With transition-state theory on HSE06-D3(BJ)//r2SCAN+rVV10, we obtain for the etch step (*N)2SiF2 + CH2F2(g) → (*N)SiF3 + *N(CH2F) (CH2F2 breaking the Si-N back bond; once the site has reacted with 1 HF; the site also has a dative bond to *NH2) on β-Si3N4(0001) with surface densities of 6.0 NH2/nm² and 6.0 NH/nm² (A = 1.50 nm² per surface cell) (remark: r2SCAN+rVV10 missed its lab check on barriers) a log10 of the rate of crossing the barrier in s⁻¹ (from the gas at 1 Torr, per free site, 25 °C) of -47.2, a log10 of the rate of crossing the barrier in s⁻¹ (from the gas at 1 Torr, per free site, 250 °C) of -26.6, a log10 of the rate of crossing the barrier in s⁻¹ (from the gas at 1 Torr, per free site, 600 °C) of -15.4, a log10 of the rate constant of crossing the barrier in s⁻¹ (from the adsorbed state, 25 °C) of -41.9, a log10 of the rate constant of crossing the barrier in s⁻¹ (from the adsorbed state, 250 °C) of -19.3 and a log10 of the rate constant of crossing the barrier in s⁻¹ (from the adsorbed state, 600 °C) of -7.2.
With PBEsol on r2SCAN geometries, we obtain for W vacancy in amorphous W36Si14N50 (site-averaged) (remark: not checked against measurements; a learned potential made the glass; sites were chosen for an easy hop of the host's atom) a formation energy (against bulk W) of 1.31 eV.
Calculations on stepped Mo(321) with one Mo atom at a depth of 4.0 Å replaced by Ni with rev-vdW-DF2 yield a height of Ni above the clean surface's top atoms of -3.99 Å, a displacement of Ni from the lattice site of 0.05 Å, a distance from Ni to the nearest Mo of 2.67 Å, a Bader charge of Ni of -0.41 e and a largest displacement of a host atom of 0.08 Å.
Calculations on 2,4-dimethyl-1,3-pentadiene adsorbed on hydroxylated α-Al2O3(0001), with 15.3 bridging OH per nm² (not dissociated, surface concentration 0.73E14 cm-2) with rev-vdW-DF2//r2SCAN+rVV10 (remark: not checked against measurements) yield an adsorption energy (negative if bound) of -0.68 eV.
Calculations on the gas-phase dissociative electron attachment e⁻ + Zn(EtCp)2 → Zn(EtCp)⁻ (as loosely held pieces) + EtCp with B2GP-PLYP-D3(BJ)//ωB97X-D3(BJ) (remark: not checked against measurements) yield a thermochemical threshold energy at 0 K of 0.73 eV.
Calculations on an extra Ba atom in fluorosilicate glass (SiOF) with 7% F (charge +2, mean over cells) with r2SCAN (remark: the glass is a bond-switching model) yield a Bader charge of Ba (at the transition state of migration) of 1.74 e, a net spin moment (at the transition state of migration) of 0 μB, a distance from Ba to its nearest atom (at the transition state of migration) of 2.57 Å and a strain energy of the glass (at the transition state of migration) of 1.65 eV.
Calculations on the etch step (*Ge)(*GeH)(*Si)SiH + HF(g) → (*Ge)(*GeH)(*Si)SiF + H2(g) (HF replacing H) on Si0.5Ge0.5(100)-(2×1), with one H on each dimer atom (at a site where one Si atom starts bonded to H at 1.49, Si at 2.36, Ge at 2.40, Ge at 2.45 Å, 1.22 nm² cell) with r2SCAN+rVV10 (remark: not checked against measurements; one random arrangement of the alloy) yield an adsorption energy before reaction (negative if bound) of -0.24 eV, a reaction energy (from the separated reactants to the separated products) of -1.04 eV, a reaction energy (from the separated reactants to the adsorbed products, before desorption) of -1.08 eV and a desorption energy of the gaseous product of 0.04 eV.
With HSE06 on r2SCAN geometries, we obtain for an O atom (bonded to 2 Ga and 1 Zn; 2.88 Å from the defect) at an O vacancy holding one H (charge -1; as H on metal; the missing O was bonded to 3 Ga; nearest metals Ga at 1.8 Å, Ga at 2.0 Å, Ga at 2.3 Å, In at 2.8 Å and Ga at 2.9 Å) in amorphous mixed oxide of indium, gallium and zinc in the atomic proportions 1:4:1 (remark: such values missed their lab check; a learned potential made the glass; metals trap two of the electrons, and in HSE06 such forms are almost never as stable as charge +1; includes a lasting rearrangement of the glass) a quadrupole coupling C_Q of ¹⁷O of 5.56 MHz.
Calculations on Ge–Si oxidation by Cl2(aq) in SiGe modeled as the GeH2(SiH3)-SiH3 cluster (one-step oxidation pathway at c_etchant = 1 M, model with 3 additional explicit H₂O) with ωB97M-V/SMD//B3LYP-D4 (remark: this method missed its lab check; the change with temperature is unreliable; ωB97M-V's barriers for Ge and SiGe are far above those from measured etch rates) yield a Gibbs energy barrier at 80 °C (largest rise from the reactants or any minimum reached first) of 113.4 kJ/mol and a log10 of the Eyring rate per bond in s⁻¹ (80 °C, 1 mol/L of etchant) of -3.9.
With scalar-relativistic CCSD(T), we obtain for an isolated pair of neutral Rh and Re atoms (lowest electronic state found, relative to the separate atoms) (remark: not checked against measurements) an interaction energy (0.4 Å apart) of 7630.2 eV.
Calculations on C_i in monoclinic HfO2 [P2_1/c, No. 14] (total magnetization (μB): 0 for q = +2, 1 for q = +1) with r2SCAN (remark: the host also self-traps holes; such barriers missed their lab check, and real ones can be far lower) yield a classical capture barrier from the configuration-coordinate curves (hole capture at charge +1) of 0.22 eV and a Marcus capture barrier (hole capture at charge +1) of 0.29 eV.
With optB88-vdW//rev-vdW-DF2, we obtain for Ni(acac)2 adsorbed on Ni/Si-terminated NiSi(111) (acac: acetylacetonate) (remark: the same calculation in rev-vdW-DF2 missed its lab check on binding energies; an adsorbed state has a lower form, perhaps behind a barrier) a harmonic free energy of adsorption at 10 Pa (200 °C) of -1.09 eV, a harmonic free energy of adsorption at 10 Pa (300 °C) of -0.77 eV and a harmonic free energy of adsorption at 10 Pa (400 °C) of -0.45 eV.
With RPBE, we obtain for one Cu adatom on O/TiN(111) (θ_O = 1 ML, O on the sites of the next N layer) (unreacted adsorbed state) (remark: the same calculation in r2SCAN+rVV10 missed its lab check; an idealized termination) a binding energy against the free atom (positive if bound) of 1.08 eV.
With B2GP-PLYP-D3(BJ)//ωB97X-D3(BJ), we obtain for gaseous Ru(allyl)2(CO) (name: bis(allyl)(carbonyl)ruthenium) (remark: not checked against measurements) a vertical ionization energy of 7.89 eV, an adiabatic ionization energy of 7.00 eV, a vertical electron affinity of 0.53 eV, an adiabatic electron affinity of 0.93 eV and an anion vertical detachment energy of 1.33 eV.
With r2SCAN + Boltzmann transport with a constant relaxation time, we obtain for Zr2NiP [P2_1/m, No. 11] (DFT-r2SCAN optimised structure, b_0 < a_0 < c_0) (remark: this method missed its lab check on Hall coefficients for a constant mean free path; so anisotropic that a polycrystal's value can lie far from the mean) an ordinary weak-field Hall coefficient at 295 K (negative if electron-like) (averaged over directions) of 1.59 ×10⁻¹⁰ m³/C.
Calculations on H2 adsorbed on a full inhibitor layer of butanal (bound by butanal → C4H7O* + ½ H2; 4.0 per nm²) on bare tungsten(110) (10 Pa gas pressure, 1.48 nm² cell) with transition-state theory on rev-vdW-DF2//r2SCAN+rVV10 (remark: r2SCAN+rVV10 missed its lab check on layers' densities and losses) yield a log10 of the equilibrium fractional coverage by the intact molecule, ignoring reactions (250 °C) of -8.3.